DFT results

r²SCAN predicts that delafossite EuCuO₂ has a density of states within about 0.2 eV of the Fermi level of 0.419 states/eV per atom, a mean Fermi velocity of 1.147 10⁵ m/s, a spin polarisation near the Fermi level of 99.99 % and a largest spin moment on one atom of 5.990 μB.